With HSE06 hybrid DFT, we obtain for LaPbSbO6 [P312, No. 149] a computed band gap of 3.71 eV. With HISS+SOC, we obtain for In3AlAs2Sb2 [P3m1, No. 156] (at p = 6 GPa) a computed band gap of 0.45 eV. Calculations on Fe3Co4Ge [P4/mmm, No. 123] with PBEsol+SOC yield a computed band gap of 0.00 eV. With DD-PBE0, we obtain for 15R-SiC [R3m, No. 160] ((11-20)-plane biaxial strain: -0.8%) a computed band gap of 2.85 eV. In the lab, unstrained SiC (15R, R3m) shows a band gap of 3.0 eV (indirect). With HSE12s, we obtain for C [Fd-3m, No. 227] (uniaxial [111] strain of +2.4%) a computed band gap of 5.28 eV. In experiments on unstrained C (diamond, Fd-3m), the band gap is 5.4 eV (300 K). Calculations on GaVO4 [Cmcm, No. 63] with LC-ωPBE yield a computed band gap of 10.30 eV. With HSE06 hybrid DFT, we obtain for 3R-LaCuO2 ((0001)-plane biaxial strain: +2.4%) a computed band gap of 3.73 eV. With HSE12s+SOC, we obtain for Ni2HfGe2 [I4/mmm, No. 139] a computed band gap of 0.00 eV. Calculations on PbHgS2 [Pmc21] with r2SCAN+rVV10 yield a computed band gap of 1.03 eV. With HSE06+D3(BJ), we obtain for Sn2S3Se [P-1, No. 2] ((100) in-plane biaxial strain of +1.6%, no out-of-plane cell relaxation) a computed band gap of 1.44 eV. Calculations on Ta2WCO2 [Amm2, No. 38] with r2SCAN meta-GGA yield a computed band gap of 0.00 eV. Calculations on Sc2ZrAl6 [P6/mmm, No. 191] with revTPSS yield a computed band gap of 0.00 eV. Calculations on Ti3RuAl3Sn2 [P-62m, No. 189] with HSE06 hybrid DFT yield a computed band gap of 0.00 eV. Calculations on GaAlAsSb [P3m1] with HISS yield a computed band gap of 0.71 eV. Calculations on LiAuO2 [C2/m, No. 12] with PBEsol+D3(BJ) yield a computed band gap of 1.01 eV. With HSE12+SOC, we obtain for Hf2TaZr3N6 [R32, No. 155] a computed band gap of 0.00 eV.